First-principles data

Calculations on rhombohedral Nb$_{8}$Sb in R$\bar{3}$ with DFT-PBE yield a crystallographic density D$_{x}$ of 8.65 g cm⁻³, an energy relative to competing phases of 63 meV per atom, a cohesive energy of 6.58 eV atom⁻¹ and an electronic DOS g(E$_{F}$) of 1.05 per eV per atom.
With r2SCAN+rVV10, we obtain for triclinic FeAl$_{4}$(PO$_{4}$)$_{5}$ in P$\bar{1}$ a net spin moment of 0.0 μB per atom.
Calculations on orthorhombic VMnGe in Pmmn with DFT (r2SCAN) yield an E$_{f}$ of -0.3 eV atom⁻¹.
With r2SCAN+rVV10, we obtain for Cs4Au2O in I4/mmm a crystallographic density D$_{x}$ of 5.45 g cm⁻³, an energy relative to competing phases of 77 meV per atom and a cohesive energy of 2.58 eV atom⁻¹.
With DFT-PBE, we obtain for hexagonal ZrRu$_{2}$ in P6$_{3}$/mmc a crystallographic density D$_{x}$ of 9.80 g cm⁻³, an energy relative to competing phases of 61 meV per atom, a cohesive energy of 6.94 eV atom⁻¹ and an electronic DOS g(E$_{F}$) of 1.07 per eV per atom.
Calculations on monoclinic Tl$_{3}$BS$_{3}$ in P2$_{1}$/m with r2SCAN+rVV10 yield a calculated band gap of 1.3 eV.
Calculations on tetragonal KBiTi$_{2}$O$_{6}$ in I4mm with DFT-PBE yield an atomic volume of 14 Å3/atom.
With DFT-PBE, we obtain for rhombohedral NaSn$_{2}$As$_{2}$ in R$\bar{3}$m a net spin moment of 0.0 μB per atom.
With DFT (r2SCAN), we obtain for rhombohedral Li$_{3}$Ta$_{2}$S$_{4}$Cl in R$\bar{3}$m an atomic volume of 16 Å3/atom.
With hybrid DFT (HSE06), we obtain for scheelite-type SrZnF$_{4}$ a calculated band gap of 7.7 eV.
Calculations on hexagonal Gd$_{3}$ZnGa$_{2}$Al$_{3}$ in P$\bar{6}$2m with DFT (r2SCAN) yield a B$_{0}$ of 74 GPa.
With r2SCAN+rVV10, we obtain for monoclinic NH$_{4}$FeS$_{2}$ in C2/m an atomic volume of 12 Å3/atom.
With hybrid DFT (HSE06), we obtain for rhombohedral KLuHgTe$_{3}$ in R3m a calculated band gap of 1.4 eV.
Calculations on tetragonal spinel Mn$_{3}$O$_{4}$ with DFT-PBE yield a crystallographic density D$_{x}$ of 4.80 g cm⁻³, an energy relative to competing phases of -54 meV per atom and a cohesive energy of 5.07 eV atom⁻¹. Experimentally, Mn3O4 (I41/amd) has a density of 4.84 g/cm³ (hausmannite (alpha)) and a cohesive energy of 3226.6 kJ/mol (298.15 K, atomisation enthalpy at 298 K).
Calculations on orthorhombic KLiZrF$_{6}$ in Cmcm with DFT (r2SCAN) yield an E$_{f}$ of -3.6 eV atom⁻¹.
Calculations on Sc2Cu2Be15 in R-3m with DFT (r2SCAN) yield a crystallographic density D$_{x}$ of 3.13 g cm⁻³, an energy relative to competing phases of 5 meV per atom, a cohesive energy of 4.02 eV atom⁻¹ and an electronic DOS g(E$_{F}$) of 0.36 per eV per atom.